Calculated properties

Q: What does ωB97M-V//r2SCAN+rVV10 give for the reaction Sc(CF3COO)* + CF3COOH(g) → Sc(CF3COO)2* + H* (on O) at a top Sc atom (originally bonded to 5 O) on bare bixbyite Sc2O3(111) (1.67 nm² cell) (remark: not checked against measurements; a state may be metastable)?
A: The reaction energy of ligand uptake is -1.55 eV.

Task: estimate the r2SCAN+rVV10 result for the reaction Si-H* + AlMe3 → Si-AlMe2* + CH4 (ligand exchange on a hydrogen-ended surface) on 4H-SiC(0001) with a monolayer of H bonded atop the surface Si atoms, one per Si (lateral cell size 0.98 nm²) (remark: not checked against measurements; on the hexagonally stacked one of this polytype's two terraces).
Answer: intrinsic activation energy (adsorbed state to transition state) 1.56 eV, barrier height measured from the separated reactants 1.17 eV, reverse barrier height measured from the adsorbed product state 1.60 eV and effective barrier with desorption included (largest climb from any state to a later one along the reaction path) 1.56 eV

Q: What does HSE06 on r2SCAN geometries give for a Zn atom (bonded to 5 O at 1.97 to 2.24 Å) in amorphous indium zinc oxide with an atomic In:Zn ratio of 5:1 (defect-free, melt-quenched sample 7) (remark: such values missed their lab check; a learned potential made the glass)?
A: The C_Q (e²qQ/h) of ⁶⁷Zn is -18.2 MHz.

Q: What does LAK on r2SCAN geometries give for a Ga atom (bonded to 4 O; 3.34 Å from the defect) at an O vacancy (charge +2; the missing O was bonded to 2 In and 1 Ga; nearest metals In at 1.4 Å, In at 2.5 Å, Zn at 2.9 Å, Ga at 3.0 Å and Zn at 3.3 Å) in a-In–Ga–Zn–O with cation ratio In:Ga:Zn = 5:1:3 (remark: such values missed their lab check; a learned potential made the glass; includes a lasting rearrangement of the glass; the sign means little, as η is near 1)?
A: The ⁷¹Ga quadrupolar coupling constant C_Q is -17.4 MHz.

Task: estimate the r2SCAN+rVV10 with PBEsol's Born charges and ε∞ result for rock-salt CaO with 4 Mg for Ca in 16 formula units (one quasi-random cell, stress-free, space group Cm, pseudocubic axes a ≤ b ≤ c, single domain at 0 K and fixed strain) (remark: this method missed its lab check).
Answer: mean zero-frequency dielectric permittivity ε(0) 17.5, a-axis static dielectric constant 16.7, total (electronic + ionic) dielectric constant along b 16.7 and static permittivity εc 19.1

Task: estimate the r2SCAN ΔSCF on r2SCAN+rVV10 geometries result for a C atom (in C11H10Co2O5; bonded to O and Co, and to 3 Co of the surface; one of 3 alike) of the adsorbed product of the step CCTBA → CO* + C11H10Co2O5* (CCTBA dissociates at its Co-C bond) on bare Co(0001) surface (adsorbed at a surface density of 1.19 × 10¹⁴ per cm²) (remark: its lab check passed, but had no case like this; the product may have lower forms).
Answer: C 1s binding energy (referenced to the Fermi level, calibrated to one measured line) 285.53 eV

Task: estimate the HSE06 ΔSCF on r2SCAN geometries result for a Zr–O defect pair (Zr(Y)–Oᵢ) in C-type yttrium(III) oxide (charge +1, on the Y site with 6 O at 2.25 to 2.33 Å, atom: Zr with 7 O at 2.12 to 2.22 Å, part of the defect) (remark: such values missed their lab check, which had only other elements).
Answer: Zr 3d binding energy minus that of zirconium substituting for yttrium in charge state +1 -0.11 eV

Q: What does ωB97X-D3(BJ) give for gaseous NbF5(thf)⁻ (doublet, anion of: pentafluoro(tetrahydrofuran)niobium)?
A: The most positive spin population of an individual fluorine atom from Hirshfeld analysis is 0.05 and the Hirshfeld spin population on the tetrahydrofuran ligand is 0.03.